DFT results

formula  space group  system  theory  remark  result
the gas-phase reaction WOI → WO + I  -  -  ωB97M-V//PBE0-D3(BJ)  not checked against measurements; spin-orbit coupling is treated only roughly; a ground state's spin is unsure  298 K enthalpy of reaction 284.6 kJ mol⁻¹
clean (100)-oriented TiN surface  -  reaction [C2H5O]* + Mo(PhEt)2 → [C2H5O]Mo(PhEt)* + PhEt (Mo(PhEt)2 = bis(ethylbenzene)molybdenum) at a full inhibitor layer of ethanol (bound by EtOH → C2H5O* + ½ H2; 6.7 per nm²), less one molecule per cell,, 1.78 nm² surface unit cell  rev-vdW-DF2//r2SCAN+rVV10  not checked against measurements; an unconfirmed saddle  apparent barrier (transition state vs. separated reactants) 1.96 eV; activation barrier relative to the adsorbed state 2.69 eV
aniline adsorbed on fluorinated monoclinic ZrO2(-111), with 18.0 F per nm²  -  molecular adsorption, coverage 0.75 nm⁻²  r2SCAN+rVV10  the surface is metastable, as it has a lower form; a bond of the surface opens  substrate deformation energy E_def,sub 0.57 eV; molecular deformation energy on adsorption 0.08 eV; interaction energy of the deformed adsorbate and surface -2.05 eV; non-local van der Waals contribution to the adsorption energy -0.43 eV
gaseous InMe3(py)  -  name: trimethyl(pyridine)indium  PBE0-D3(BJ)//ωB97X-D3(BJ)  not checked against measurements  vertical ionisation energy (VIE) 7.92 eV; adiabatic IP 7.01 eV; vertical electron affinity 0.14 eV; electron affinity E(optimized neutral) − E(optimized anion) 0.60 eV; vertical detachment energy of the anion 0.86 eV
dried non-crystalline SiO2 with strained, surface-exposed Si and free OH at an areal density of 1.4 nm⁻²  -  C atom (in C4H10N; bonded to 3 H and C; one of 2 alike) of reacted SiH2(NEt2)2 (split into C4H12NSi (on O) and C4H10N (on Si)), adsorbed at an areal density of 0.69/nm²  r2SCAN ΔSCF on r2SCAN+rVV10 geometries  its lab check passed, but had no case like this; one small patch, and a learned potential made the glass; the surface is metastable, as it has a lower form; other products may be lower  C 1s core-electron binding energy (CEBE) from the adsorbate-free substrate's vacuum level on a scale anchored to one measured line 290.22 eV
amorphous InGaZnO_x (In/Ga/Zn molar ratio 4/1/1)  -  O atom (bonded to 1 In, 1 Ga and 2 Zn at 1.92 to 2.18 Å), defect-free quenched configuration #3  HSE06 on r2SCAN geometries  such values missed their lab check; a learned potential made the glass  ¹⁷O quadrupolar coupling constant C_Q -1.90 MHz
loss of one H atom from adsorbed AlHF to the surface, forming AlF* and H*, on Al-terminated RuAl(100)  -  -  harmonic transition-state theory on r2SCAN+rVV10//rev-vdW-DF2  the same calculation in rev-vdW-DF2 missed its lab check on barriers  log₁₀ of the forward rate constant kf (s⁻¹) at 200 °C 2.0; log₁₀ of the forward rate constant kf (s⁻¹) at 300 °C 3.9; log₁₀ of the forward rate constant kf (s⁻¹) at 400 °C 5.3; log10 of the reverse rate constant in s⁻¹ at 300 °C, per site at unit coverages 10.5
Ti at the (20-21)[1-210] symmetric tilt grain boundary in hcp Ru  -  1.39 solute atoms/nm²  RPBE  the same calculation in r2SCAN missed its lab check  segregation energy at the most stable site, relative to the most stable site in bulk Ru (negative = bound) -0.48 eV
Mo(110)/wz-AlN(0001)/Mo(110) heterostructure under short-circuit conditions  -  monodomain ferroelectric 10 cation layers thick, bcc Mo strained to be commensurate with it, sharp interfaces  RPBE on r2SCAN+rVV10 geometries  not checked against measurements  out-of-plane electric field in the film (negative when opposite to the polarization) 2.8 MV/cm
amorphous InGaZnO_x (In/Ga/Zn molar ratio 1/3/2)  -  In atom (bonded to 6 O at 2.11 to 2.37 Å), defect-free quenched configuration #4  r²SCAN  such values missed their lab check, which had only other elements; a learned potential made the glass  ¹¹⁵In NQCC (C_Q) -240 MHz; EFG asymmetry parameter η 0.75
diamond cubic Si  Fd-3m  Te on Si's site next to interstitial O, charge 0, Cs symmetry, atom: the defect's O, with 2 Si as neighbours  r²SCAN  -  ∠(Si–O–Si) 157 deg
Cu2MgLa2  P4/mbm  crystal structure from r2SCAN  LAK + Boltzmann transport with a constant mean free path  not checked against measurements  three-axis-averaged transverse orbital Δρ/ρ(0) at Bℓ = 100 T nm (ℓ the mean free path) 2.9 %; three-axis-averaged transverse orbital Δρ/ρ(0) at Bℓ = 1000 T nm (ℓ the mean free path) 69 %; relative resistivity change from orbital motion in a longitudinal magnetic field, averaged over three axes at Bℓ = 100 T nm 1.4 %; relative resistivity change from orbital motion in a longitudinal magnetic field, averaged over three axes at Bℓ = 1000 T nm 26 %
gas-phase dissociative electron attachment e⁻ + InMe2(NSi2H6) → InMe(NSi2H6) + CH3⁻  -  -  r2SCAN-D4//ωB97X-D3(BJ)  not checked against measurements  Eth (thermochemical, 0 K) 2.53 eV
C  Fd-3m  tensile axis ∥ [100], all other σij = 0  r²SCAN  -  d(C–C) (most elongated C–C bond, tensile strain ε = 27.5%) 1.704 Å; d(C–C) (most elongated C–C bond, tensile strain ε = 30%) 1.722 Å; d(C–C) (most elongated C–C bond, tensile strain ε = 32.5%) 1.742 Å; d(C–C) (most elongated C–C bond, tensile strain ε = 35%) 1.761 Å; d(C–C) (most elongated C–C bond, tensile strain ε = 37.5%) 1.781 Å; d(C–C) (most elongated C–C bond, tensile strain ε = 40%) 1.802 Å
amorphous InGaZnO4 with a low mass density of 4.75 g cm⁻³  -  O atom (bonded to 2 In and 1 Ga at 1.86 to 2.21 Å), defect-free quenched configuration #8  r²SCAN  such values missed their lab check; a learned potential made the glass  ¹⁷O quadrupolar coupling constant C_Q 5.02 MHz; EFG asymmetry parameter η 0.42
Al  Fm-3m  Ti-S complex (substitutional Ti and off-center substitutional S on two Al sites), 108-atom host supercell  RPBE on rescaled r2SCAN geometries  the same calculation in r2SCAN missed its lab check on indium's pairs in Cu and Ag; takes r2SCAN's k-mesh correction, which is too large for this functional; may include binding to the vacancy beside S; the interaction reaches far, so further shells and periodic images may matter  binding energy of the lowest-energy configuration found (positive = attractive) 0.183 eV